Calculated properties

hafnium silicate (I4_1/amd), V_{O}–V_{O}, charge +1, spin 1/2, about C2v symmetry, nucleus: O with 1 Si at 1.63 Å and 2 Hf at 2.03 to 2.28 Å, 5.48 Å from the atom with the most spin, mean of 2 alike
functional: HSE06
principal component of A(¹⁷O) with the smallest absolute value: -5.79 MHz
oxygen-17 hyperfine interaction tensor eigenvalue with the middle absolute value: -5.88 MHz
principal component of A(¹⁷O) with the largest absolute value: -7.31 MHz
core-polarization contribution to the ¹⁷O isotropic hyperfine coupling constant: 0.18 MHz

alpha-quartz silica (P3_221), C_{O}–As_{Si}, charge 0, spin 1/2, about C1 symmetry, nucleus: O with 1 Si at 1.61 Å and 1 As at 1.80 Å, 2.74 Å from the atom with the most spin
functional: HSE06
principal component of A(¹⁷O) with the smallest absolute value: -9.07 MHz
oxygen-17 hyperfine interaction tensor eigenvalue with the middle absolute value: -10.0 MHz
principal component of A(¹⁷O) with the largest absolute value: -25.3 MHz
core-polarization contribution to the ¹⁷O isotropic hyperfine coupling constant: 3.73 MHz